Calculated properties

compound, symmetry, case, functional, remark, result
titanium silicide (TiSi2), Cmcm, Be substituting for Ti, r2SCAN, not checked against measurements, solution energy of Be relative to bulk Be and bulk Ti 4.04 eV
Dy-substituted wurtzite GaN (4.17% cation-site substitution), -, "stress-free, one Ga46Dy2N48 SQS, homogeneous ferroelectric reversal along the path through the layered-hexagonal nonpolar reference", r²SCAN+rVV10, -, average anion displacement relative to the cations 1.274 angstrom; average effective charge carried by an anion during switching -2.97 e
O monovacancy next to 2 La substituted for 2 Hf near the interface of amorphous SiO2 capped with amorphous HfO2, -, "in the amorphous HfO2, 1.2 Å away from interface 1", HISS, one site in one model; a nearby site is lower; a lower state of another sort isn't counted; a lower structure may be missing; a hybrid's energy for a metal is a doubtful reference; not checked against measurements, passivation reaction energy (negative if exothermic) exchanging atoms with double hcp La and hcp Hf (Fermi level at mid-gap of amorphous HfO2) -0.97 eV
"(Be, Ge)-codoped AlN in the rocksalt structure (12.5% and 12.5% of cation sites, respectively)", -, "fully relaxed, single Al36Be6Ge6N48 SQS", HSE06 on r²SCAN+rVV10 geometries, this method missed its lab check, calculated bandgap (counting any defect levels) 4.06 eV
a shorted capacitor of wurtzite Al0.86B0.14N (0001) between Ta-ended TaN(111) electrodes, -, "8 cation planes thick, ordered alloy with zigzag chains of the rarer cation, rock-salt TaN strained to fit the film, single domain", TASK on r²SCAN+rVV10 geometries, the same calculation in r2SCAN+rVV10 missed its lab check; an interface reacted; includes any change in the interface's bonding, Φn(P away from electrode) − Φn(P toward electrode) -0.09 eV
wurtzite AlN, P63mc, "Zn on Al's site next to interstitial H, charge +1, spin 1/2, about Cs symmetry, nucleus: Al with 4 N at 1.88 to 1.90 Å, 4.94 Å from the atom with the most spin, mean of 2 alike", DD-PBE0 on HSE06 geometries, -, quadrupole coupling constant CQ(²⁷Al) -1.87 MHz; Voronoi spin population of the atom 0.004 electrons
"aqueous conversion of [Pb(C2H7NO)2(H2O)]²⁺ (roughly square pyramidal, singlet, ligand bound by 2 alcohol OH and 2 amine N, protonated at coordinated alcohol O ×2) to [Pb(C2H7NO)2(H2O)2]²⁺ (square pyramidal, singlet, ligand bound by 1 alcohol OH and 2 amine N, protonated at alcohol O and coordinated alcohol O)", -, "balanced by liquid water; ligand, in any protonation state: ethanolamine", ωB97M-V/SMD//B3LYP-D4 with no outer waters, not checked against measurements, change in standard Gibbs free energy at 25 °C 22.2 kJ/mol
amorphous In-Ga-O with In:Ga = 2:1, -, "O atom (bonded to 4 In; 3.89 Å from the defect) at interstitial H (charge +1; as a hydroxyl; nearest metals In at 2.6 Å, In at 2.6 Å, In at 2.8 Å, Ga at 2.8 Å and Ga at 3.0 Å)", HSE06 on r²SCAN geometries, such values missed their lab check; a learned potential made the glass, NQCC C_Q for ¹⁷O 2.19 MHz
"thermal ALD of Cu on Cu(111) from Cu(acac)2, then chd", -, "doses: 10 Pa for 2 s then 100 Pa for 10 s, with 5 s purges, acac: acetylacetonate, chd: 1,3-cyclohexadiene", a mean-field microkinetic model on r²SCAN+rVV10//rev-vdW-DF2 (worse than guessing on published processes), "this model missed its lab check; the precursor already loosens a ligand as it lands; the model has no sink for the precursor's carbon, so any that stays limits growth; self-limited growth", net growth per cycle (GPC) of Cu at 100 °C 1.4 atoms/nm²; net growth per cycle (GPC) of Cu at 200 °C 1.7 atoms/nm²; net growth per cycle (GPC) of Cu at 400 °C 3.2 atoms/nm²
"Hf0.5Zr0.5O2:Er (Pca2₁, 6.25% cation-site substitution, 1.56% of O sites vacant for charge balance)", -, "film constrained in plane to the (001) net of the polar phase, biaxially strained by +2%, own lowest-energy orientation, alloy modeled by one Hf15Zr15Er2O63 SQS", r²SCAN+rVV10, not checked against measurements, smallest pseudocubic lattice constant 4.995 angstrom; intermediate pseudo-cubic cell parameter 5.156 angstrom; pseudocubic long-axis length 5.366 angstrom
aqueous cleavage of the Si-O bond of the silicon oxynitride cluster model Si(NH2)(OH)2-OSiH3 by F⁻ with NH4⁺, -, "explicit solvation by 3 extra waters, 1 molar etchant in preassociated form, associative channel", ωB97M-V/SMD//B3LYP-D4, this method missed its lab check, "Gibbs free energy of the reactant complex relative to the separated reactants at 25 °C 15.3 kJ/mol; ΔG of TS1 for Si-F bond formation at 25 °C with respect to the separate reactants 32.1 kJ/mol; ΔGIM relative to the sum of the isolated reactants (adduct intermediate, T = 25 °C) 21.7 kJ/mol; Gibbs free energy change ΔG on going from the separated reactants to the second TS (Si–O scission) at 25 °C 56.8 kJ/mol; free energy of the product complex with respect to the isolated reactants at 25 °C 1.0 kJ/mol"
In4AsP3, P-43m, "Te substituting for P, atomically ordered alloy, each species in equilibrium with its pure elemental phase", r²SCAN+rVV10 with HSE06 band edges, not checked against measurements, defect formation energy with EF halfway between the VBM and CBM -0.18 eV; stable charge state q at midgap EF 1 e
amorphous In-Zn-O with In:Zn = 1:2, -, "O atom (neighbours Zn at 1.94 Å (which has 4 O), Zn at 1.95 Å (4 O), Zn at 1.96 Å (4 O), In at 2.12 Å (6 O)), pristine, quenched model 1, 1 eV broadening, energies calibrated against the measured ZnO peak", LAK with a full core hole on r²SCAN geometries, not checked against measurements; a learned potential made the glass, "X-ray absorption cross-section σ at O K-edge peak 1 of 3 0.93 Mb; peak absorption cross section at the oxygen K edge (2nd peak out of 3) 0.85 Mb; O K-edge XAS peak height (absolute cross section, 3rd of 3 peaks) 0.48 Mb"
"GaAs(001)-β2(2×4), clean", -, "reaction Zn(C2H5)2(g) → ZnC2H5* + C2H5* (dissociative adsorption) at the two atoms of one dimer (bare As and bare As), topmost dimer, cell area 2.55 nm²", RPBE//r²SCAN+rVV10, not checked against measurements, adsorption energy of the reactant before it reacts (negative values mean binding) 0.48 eV; reaction energy relative to the separated reactants 0.06 eV
"gas-phase abstraction by O from Pt(acetylacetonate)2, giving Pt(CH3C(O)CHC(CH2)O)(acetylacetonate) + OH", -, acac: acetylacetonate, transition-state theory with Eckart tunneling on PW6B95-D3(BJ)//ωB97X-D3(BJ), not checked against measurements, log10 of the high-pressure-limit rate constant (cm³ molecule⁻¹ s⁻¹) at 100 °C -12.4; log10 of the high-pressure-limit rate constant (cm³ molecule⁻¹ s⁻¹) at 200 °C -12.2; log10 of the high-pressure-limit rate constant (cm³ molecule⁻¹ s⁻¹) at 300 °C -12.1; log10 of the high-pressure-limit rate constant (cm³ molecule⁻¹ s⁻¹) at 400 °C -11.9
the gas-phase ligand exchange Ti(N(CH3)2)2Cl2 + BH3 → TiH(N(CH3)2)2Cl + BH2Cl, -, -, ωB97X-D3(BJ), -, "reacting Ti-Cl bond length in reactant 1 2.23 angstrom; Ti-Cl Mayer BO (reacting bond, reactant 1) 1.03; Hirshfeld charge of Ti in the first reactant 0.45 e; B–H interatomic distance for the bond undergoing reaction in the second reactant 1.20 angstrom; Mayer bond order (MBO) of the reactive B–H bond in the second reactant 0.98; Hirshfeld partial charge on the B atom of the second reactant 0.18 e"
hydroxylated MgO(111) with 13.1 OH per nm² in bridging sites, -, "etch step *Mg + *OH + HCl(g) + H2O(g) → *Mg-Cl + H2O(g) + H2O(g) (HCl turning OH into H2O, with H2O as the proton's relay), computational cell spanning 0.91 nm² in the surface plane", HSE06-D3(BJ)//r²SCAN+rVV10, not checked against measurements, reaction energy ΔEr (free reactants → free products) -0.55 eV; relative energy of the adsorbed product state (separated reactants = 0) -1.22 eV; total desorption energy of the two gaseous products 0.67 eV
m-HfO2, -, "Bi substituting for Hf, charge 0, spin 1/2, about C1 symmetry, nucleus: O with 3 Hf at 2.15 to 2.22 Å, 1 Bi at 2.26 Å and 1 O at 2.47 Å, 2.26 Å from the atom with the most spin", r²SCAN on HSE06 geometries, this charge is never the stable one, ¹⁷O CQ -2.19 MHz; Voronoi spin population of the atom 0.131 electrons
tantalum nitride (Ta4N3), I4/mmm, "F interstitial, lowest-energy site, F referenced to gas-phase F2", r²SCAN+rVV10 on rescaled r²SCAN geometries, not checked against measurements, heat of solution without zero-point correction -0.06 eV; solution energy with zero-point vibrational energy (ZPVE) evaluated at the r2SCAN level -0.03 eV
diamond-cubic Ge, Fd-3m, "O interstitial adjacent to a substitutional N impurity, at the measured lattice, charge -1, C1 symmetry, local vibrational mode: the highest of 4, an asymmetric Ge-O-Ge stretch", r2SCAN, -, mode kinetic energy fraction on the defect O 0.90; kinetic energy distribution (KED) fraction for one germanium atom 1.76 Å from the defect's oxygen 0.05; kinetic energy distribution (KED) fraction for one germanium atom 1.80 Å from the defect's oxygen 0.03; mode kinetic energy fraction on the defect N 0.02; vibration angle of the defect's O atom from a ⟨111⟩ direction 3 deg
Rh(100) with adsorbed CO, -, -, RPBE//rev-vdW-DF2, the same calculation in rev-vdW-DF2 missed its lab check, "adsorption energy E_ads (negative = bound) -1.66 eV; formation energy referenced to gas-phase CH4, H2O and H2 1.06 eV"
uncovered (0001) face of cobalt, -, "surface Co atom (bonded to 9 Co, and to Zn of the adsorbate; level with the adsorbate-free surface's top heavy atom; one of 3 alike) beside reacted ZnMe2 (split into CH3Zn (on Co) and CH3 (on Co)), surface coverage 1.19 nm⁻²", r²SCAN ΔSCF on r²SCAN+rVV10 geometries, "its lab check passed, but had no case like this; other products may be lower; about the mean of a spin-split line", "Co 2p3/2 relative binding energy (substrate line set to zero) -0.04 eV; Co 2p3/2 CLS in the initial-state approximation, relative to the substrate peak -0.08 eV; final-state (screening) contribution to the Co 2p3/2 binding energy shift from the substrate line 0.04 eV"
gas-phase dissociative electron attachment e⁻ + TeCl(OtBu) → TeCl + OtBu⁻, -, -, PBE0-D3(BJ)//ωB97X-D3(BJ), not checked against measurements, thermochemical reaction threshold ΔE(0 K) 0.55 eV
substitutional defect Si_Mo in an unsupported 2H-MoS2 sheet one monolayer thick, -, -, HSE06, a charge is only barely stable; such values missed their lab check, (+1/0) charge transition level above the VBM 0.13 eV; (+1/0) charge transition level below the CBM 2.10 eV; vacuum-aligned ε(+1/0) -6.25 eV
amorphous In-Ga-Zn oxide (In:Ga:Zn = 2:1:3), -, "O atom (neighbours Zn at 2.07 Å (which has 4 O), In at 2.12 Å (6 O), In at 2.12 Å (6 O), Zn at 2.18 Å (4 O), Zn at 2.40 Å (5 O); 2.4 Å from the defect) at an O vacancy with one H 2.6 Å away (charge -1; as H on metal; the missing O was bonded to 3 In and 1 Zn; the metals nearest to the vacant site are In at 1.8 Å, Zn at 2.3 Å, In at 2.3 Å, In at 2.6 Å and Zn at 2.8 Å)", r2SCAN, "such values missed their lab check; a learned potential made the glass; it may ionize in a larger cell; metals trap two of the electrons, and in HSE06 such forms are almost never as stable as charge +1; the sign means little, as η is near 1", NQCC C_Q for ¹⁷O 2.55 MHz; quadrupole asymmetry parameter η 0.88
initially bare (110)-oriented rutile GeO2 after a surface uptake of 8.4 × 10¹⁴ HF/cm², -, simulation cell with a 1.07 nm² cross-section parallel to the surface, r²SCAN+rVV10, sensitive to the slab's thickness, "⟨q_Bader⟩, added H, CN_O = 1 0.67 e; d_H-O (avg.), added H bound to 1 O 0.997 angstrom"
"FE PbTiO3 (tetragonal, P4mm, (001) orientation) between the Ru-terminated faces of two RuAl(001) electrodes shorted together", -, "16 cation planes thick, ending in TiO2 below and PbO above, CsCl-type RuAl strained to fit the film, abrupt single-domain model, polarized away from the top interface, planes counted from the interface that the polarization points away from", r²SCAN+rVV10, not checked against measurements; the electrode is strained by up to 8.0%, DOS at the Fermi level in cation layer 13 0.0036 per eV per cation; DOS at the Fermi level in cation layer 14 0.38 per eV per cation; DOS at the Fermi level in cation layer 15 0.021 per eV per cation; DOS at the Fermi level in cation layer 16 0.21 per eV per cation
hafnium zirconium oxide (HfZrO4), Pc, "Ta substituting for Hf adjacent to Sc substituting for Hf, polar orthorhombic phase, Hf and Zr in alternate (001) planes, charge -1, spin 1/2, about C1 symmetry, nucleus: Zr with 7 O at 2.04 to 2.26 Å, 3.44 Å from the atom with the most spin", r²SCAN on HSE06 geometries, -, Voronoi spin population of the atom 0.016 electrons
beta-Ga2O3, C2/m, "Be on Ga's site next to Be on Ga's site, charge -1, spin 1/2, on the Ga site with 4 O at a mean 1.84 Å and the Ga site with 4 O at a mean 1.84 Å, about Cs symmetry, nucleus: Ga with 6 O at 1.92 to 2.21 Å, 4.41 Å from the atom with the most spin, mean of 2 alike", HSE06, the isotropic part lacks core polarization, ⁶⁹Ga isotropic hyperfine coupling -1.72 MHz; dipolar hyperfine coupling T(⁶⁹Ga) (A∥ = A_iso + 2T) 0.52 MHz
"clean NiSi(010) (Pnma setting, b the shortest axis)", -, "I atom (in I2Ti; bonded to Ti, and to Ni of the surface; one of 2 alike) of reacted TiI4 (split into I2Ti (on Ni and Si), I (on Si) and I (on Ni)), surface coverage 0.89 nm⁻²", RPBE ΔSCF on r²SCAN+rVV10 geometries, "its lab check passed, but had no case like this; the thin slab distorts; the surface is metastable, as it has a lower form; other products may be lower", "I 3d5/2 binding energy (referenced to the Fermi level, calibrated to one measured line) 619.24 eV"
"Si(100)-(2×1), with one Cl on each dimer atom", -, "etch step F(g) → F (on the site's own Si), with the surface's Si-Si (the named bond) parted (the first reaction of F• near the Si-Si back bond of (*Si)2SiCl2; once the site has reacted with 1 Cl2), 1.18 nm² cell", r²SCAN+rVV10, not checked against measurements; includes the strain of a crowded layer; its electronic state is in doubt, reaction energy from the separated reactants to the product -4.61 eV
amorphous Ga-Zn-O with Ga:Zn = 1:2, -, "O atom (bonded to 1 Ga and 2 Zn; 3.15 Å from the defect) at interstitial H (charge +1; as a hydroxyl; nearest metals Zn at 2.4 Å, Zn at 2.5 Å, Zn at 2.6 Å, Zn at 3.2 Å and Zn at 3.2 Å)", LAK on r²SCAN geometries, such values missed their lab check; a learned potential made the glass, NQCC C_Q for ¹⁷O 4.26 MHz